Computed values

amorphous C56Si38N6 (ρ = 2.334 g/cm³) by DFT (r2SCAN) (remark: a learned potential made the glass) => εs 12.1
amorphous 65ZrO2–27HfO2–8BaO (mol%) by DFT (r2SCAN) (remark: a learned potential made the glass) => εs 20.6
amorphous 26.6Al2O3–41.8HfO2–31.6ZrO2 (mol%) by DFT (r2SCAN) (remark: a learned potential made the glass) => εs 15.6
amorphous 91.3SiO2-8.7Al2O3 (mol%) by DFT (r2SCAN) (remark: a learned potential made the glass) => εs 4.29
amorphous Hf66Y21Si13 oxide by DFT (r2SCAN) (remark: a learned potential made the glass) => εs 17.0
amorphous 65.3Al2O3-34.7BaO (mol%) by DFT (r2SCAN) (remark: a learned potential made the glass) => εs 9.34
amorphous 50TiO2-50TeO2 (mol%) by DFT (r2SCAN) (remark: a learned potential made the glass) => εs 22.4
amorphous 75SiO2–20.6Na2O–4.4B2O3 (mol%) by DFT (r2SCAN) (remark: a learned potential made the glass) => εs 5.38
amorphous 23.8La2O3–41.3HfO2–17.5Ta2O5–17.5Y2O3 (mol%) by DFT (r2SCAN) (remark: a learned potential made the glass) => εs 19.5
amorphous Zn35In26Si26Hf13 oxide by DFT (r2SCAN) (remark: a learned potential made the glass) => εs 13.1
amorphous Ta89La11 oxide by DFT (r2SCAN) (remark: a learned potential made the glass) => εs 19.3
amorphous 69.1ZnO–26.2HfO2–4.7Al2O3 (mol%) by DFT (r2SCAN) (remark: a learned potential made the glass) => εs 15.6
amorphous As12Se88 by DFT (r2SCAN) (remark: a learned potential made the glass) => εs 8.50
amorphous Si53Al27Ti20 oxide by DFT (r2SCAN) (remark: a learned potential made the glass) => εs 6.22
amorphous Ge21Te51Se28 by DFT (r2SCAN) (remark: a learned potential made the glass) => εs 17.2
amorphous 44.7Al2O3–48.5TiO2–6.8La2O3 (mol%) by DFT (r2SCAN) (remark: a learned potential made the glass) => εs 14.9
amorphous 69.5In2O3-30.5HfO2 (mol%) by DFT (r2SCAN) (remark: a learned potential made the glass) => εs 17.0
amorphous 27.2Ta2O5–52.9HfO2–19.9Sc2O3 (mol%) by DFT (r2SCAN) (remark: a learned potential made the glass) => εs 18.7
amorphous Si0.52B0.48O0.67N0.726 by DFT (r2SCAN) (remark: a learned potential made the glass) => εs 5.25
amorphous As38Se62 by DFT (r2SCAN) (remark: a learned potential made the glass) => εs 11.3
amorphous Si0.81Al0.12Zr0.07O0.496N0.963 by DFT (r2SCAN) (remark: a learned potential made the glass) => εs 8.68
amorphous 62TiO2-38HfO2 (mol%) by DFT (r2SCAN) (remark: a learned potential made the glass) => εs 23.3
amorphous 39.2GeO2–34.2SiO2–14.6B2O3–12P2O5 (mol%) by DFT (r2SCAN) (remark: a learned potential made the glass) => εs 4.97
amorphous 73.9Ta2O5-17.4GeO2-8.7SiO2 (mol%) by DFT (r2SCAN) (remark: a learned potential made the glass) => εs 16.4
amorphous Ge34Se45Te21 by DFT (r2SCAN) (remark: a learned potential made the glass) => εs 12.6
amorphous Si0.61Ba0.39O1.054N0.37 by DFT (r2SCAN) (remark: a learned potential made the glass) => εs 10.8
amorphous 40.3ZnO–15.6In2O3–29.9SnO2–14.3Ga2O3 (mol%) by DFT (r2SCAN) (remark: a learned potential made the glass) => εs 14.3
amorphous Si92Al8 oxynitride with 77% N by DFT (r2SCAN) (remark: a learned potential made the glass) => εs 7.94
amorphous Si56N37H7 (ρ = 2.312 g/cm³) by DFT (r2SCAN) (remark: a learned potential made the glass) => εs 10.2
amorphous 44ZnO-19In2O3-36.9SnO2 (mol%) by DFT (r2SCAN) (remark: a learned potential made the glass) => εs 15.8
amorphous In77Zn23 oxide by DFT (r2SCAN) (remark: a learned potential made the glass) => εs 15.5
amorphous Ga46Sn31In23 oxide by DFT (r2SCAN) (remark: a learned potential made the glass) => εs 12.3